First-principles data

r2SCAN+rVV10//rev-vdW-DF2 gives the dissociation of adsorbed CHCCHCO into adsorbed CCCHCO and H on Ru(10-11) (remark: the same calculation in rev-vdW-DF2 missed its lab check) an activation energy from the adsorbed reactant of 1.02 eV and an apparent activation energy relative to the gas-phase reactant of -4.77 eV.
optB88-vdW//rev-vdW-DF2 predicts that the reaction Mo(CH3C(CH2)(CH3)N)((CH3)3CN)(N(CH3)2)2* → Mo((CH3)3CN)(N(CH3)2)2* + CH3C(CH2)(CH3)N* on Mo(110) (remark: the same calculation in rev-vdW-DF2 missed its lab check; only an estimate, as no saddle converged) has an activation energy from the adsorbed reactant of 0.86 eV.
optB88-vdW//rev-vdW-DF2 gives the reaction Al(CH3)2(Cp)* → Al(CH3)2* + (Cp)* on Al/Rh-terminated RhAl(110) (remark: the same calculation in rev-vdW-DF2 missed its lab check; only an estimate, as no saddle converged) an activation energy from the adsorbed reactant of 0.18 eV and an apparent activation energy relative to the gas-phase reactant of -1.99 eV.
r2SCAN+rVV10//rev-vdW-DF2 predicts that the reaction Si(CH3)2(N(C(CH3)(NCH3))(CH3))* → Si(CH3)(N(C(CH3)(NCH3))(CH3))* + CH3* on Ir(111) (remark: the same calculation in rev-vdW-DF2 missed its lab check; only an estimate, as no saddle converged) has an activation energy from the adsorbed reactant of 0.38 eV.